tetragonal silver metaniobate (P4mm) by r²SCAN => optical absorption threshold at 10 per micron 3.051 eV, reflectivity at 589 nm 21.59 %, refractive index at 589 nm 2.734, 589 nm extinction coefficient 0.052, refractive index at 193 nm 1.829, 193 nm extinction coefficient 1.513
rhombohedral HgCaI₂ (R3̄m) by rev-vdW-DF2 => effective mass of electrons 0.87 m0
HfGe (Fm-3m) by PBEsol => density of electronic states g(E) within roughly 0.2 eV on either side of the Fermi level 0.266 states/eV per atom, average Fermi velocity 4.968 10⁵ m/s, modulus of rigidity (Hill average) 52.43 GPa, Young's modulus (Voigt–Reuss–Hill average) 138.2 GPa, second-order elastic constant C11 303.7 GPa, second-order elastic constant C12 38.23 GPa
powellite (calcium molybdenum oxide) by PET-OMAD-S (machine-learned potential) => second-order elastic constant C44 32.68 GPa, VRH Poisson's ratio 0.311, polycrystalline longitudinal elastic wave velocity vl 5.434 km s⁻¹, transverse sound velocity vt of the polycrystalline aggregate 2.847 km s⁻¹, ΘD (elastic) 405.7 K [observed: C44 = 36.74 GPa (tetragonal, single crystal, 298 K), Poisson's ratio = 0.291 (293 K, Hill average from single-crystal elastic constants), longitudinal speed of sound = 5.601 km/s (tetragonal, single crystal, 298 K, Hill average of single-crystal constants, adiabatic, ultrasonic pulse), transverse speed of sound = 3.066 km/s (tetragonal, single crystal, 298 K, Hill average of single-crystal constants, adiabatic, ultrasonic pulse), Debye temperature = 432.8 K (298 K, from elastic constants, Hill average from single-crystal elastic constants, ultrasonic pulse)]
rhombohedral Al₄InAsSb₄ (R3m) by r2SCANh => theoretical VBM–CBM gap 1.29 eV
SbB3N4 (P-4m2) by GFN1-xTB (tight binding) => density of electronic states g(E) within roughly 0.2 eV on either side of the Fermi level 0.454 states/eV per atom, modulus of rigidity (Hill average) 93.07 GPa, Young's modulus (Voigt–Reuss–Hill average) 251.5 GPa, second-order elastic constant C11 631.7 GPa, second-order elastic constant C12 121.3 GPa, second-order elastic constant C13 163.6 GPa
zincblende aluminum monophosphide, +2% [110] uniaxial strain by DD-r2SCANH => theoretical minimum vertical band gap 4.363 eV [observed: unstrained AlP (F-43m): smallest direct gap = 3.62 eV]
CaLaIn4 (Imm2), -1% uniaxial strain along [100] by PET-MAD-S 1.6 (machine-learned potential) => strain energy per atom 0.676 meV per atom, uniaxial stress (tension positive) -0.796 GPa
triclinic iodine(III) chloride (P1̄), at 2 GPa by r2SCAN+D3(BJ) (remark: without LO-TO splitting) => highest phonon wavenumber at q = 0 (without LO–TO splitting) 350 cm-1
tetragonal PtAg (P4/nmm) by r²SCAN (remark: without LO-TO splitting) => highest phonon wavenumber at q = 0 (without LO–TO splitting) 179 cm-1
orthorhombic Al₃CuRu₂ (Cmmm) by r²SCAN => a-axis length 4.126 Å, unit-cell parameter b 12.50 Å, lattice parameter c 3.050 Å, D_calc 7.319 g/cm3, mean nearest-neighbour distance 2.537 Å
TaNb2N (Cmmm), on the lattice of TaCr2N by PBEsol => density of electronic states g(E) within roughly 0.2 eV on either side of the Fermi level 0.522 states/eV per atom, average Fermi velocity 5.042 10⁵ m/s
BaAuZn2 (R3m) by PBEsol => theoretical VBM–CBM gap 0.00 eV
orthorhombic SnCdCu₂S₂Se₂ (Fmm2) by LDA (remark: doubtful: it includes the strain energy of another functional's geometry) => ΔHf -0.40 eV atom⁻¹
NbRhPb (F-43m) by LDA => atomic volume 19.7 Å³/atom
BaSr3O4 (Pm-3m), -1% biaxial strain in the (001) plane by SevenNet-0 (machine-learned potential) => lowest zone-centre optic mode frequency (negative when imaginary) 75.31 cm-1
tetragonal Ga₂ScYN₄ (P4/mmm) by PBEsol => K0 185 GPa
MgZn2In2Se6 (P1), -1% biaxial strain in the (100) plane by r²SCAN => lowest zone-centre optic mode frequency (negative when imaginary) 46.02 cm-1
monoclinic VAlGaInAs₄ (Pm) by LMBJ (remark: doubtful) => direction-averaged hole mass mh (harmonic mean) 0.659 m0
monoclinic Al₃InP₂As₂ (Cm) by PBEsol => lowest zone-centre optic mode frequency (negative when imaginary) 61.70 cm-1
delafossite CuScO₂ (R3̄m) by HSE06 (remark: without LO-TO splitting) => highest phonon wavenumber at q = 0 (without LO–TO splitting) 701 cm-1
triclinic SnPbAgLiS₂Se₂ (P1) by PBEsol => average electronic part of the relative permittivity 9.321, zero-frequency electronic refractive index (directional average) 3.053
rhombohedral Nb₃W₄ (R3̄m) by HSE06 (remark: without LO-TO splitting) => highest phonon wavenumber at q = 0 (without LO–TO splitting) 251 cm-1
trigonal Zn₄SeTe₃ (P3m1) by r²SCAN => lowest zone-centre optic mode frequency (negative when imaginary) 35.67 cm-1, mean κ_lat (T = 300 K) 9.760 W/m-K, basal-plane (⊥ c) lattice thermal conductivity at T = 300 K 10.12 W/m-K, κL along the c axis at 300 K 9.045 W/m-K, directionally averaged lattice thermal conductivity at 300 K without isotope scattering 10.11 W/m-K
monoclinic Ga₅In₂P₄As₃ (Cm) by PBEsol => atomic volume 22.6 Å³/atom
monoclinic GaAlIn₂Te₄ (Cm) by GAM (remark: doubtful: it relaxed to a cell whose proportions differ from the given one's by over 8%) => K0 10 GPa
Mg3ZnO4 (P-6m2) by WC => theoretical minimum vertical band gap 2.664 eV
rhombohedral Pb₃SrS₄ (R3̄m), +0.5% [11̄00] uniaxial strain by HSE06 => atomic volume 27.0 Å³/atom
WAlO4 (Cmmm), +2.4% biaxial strain in the (010) plane by HSE06 => theoretical VBM–CBM gap 0.00 eV
Ni2Al (Cmc21) by r²SCAN => lowest zone-centre optic mode frequency (negative when imaginary) 80.05 cm-1
K2Li2TiTe4 (C222) by r²SCAN => lowest zone-centre optic mode frequency (negative when imaginary) 26.63 cm-1, average electronic part of the relative permittivity 4.893, zero-frequency electronic refractive index (directional average) 2.212
trigonal Zn₃Cd₂MgTe₆ (P3m1) by HISS+SOC => theoretical minimum vertical band gap 1.849 eV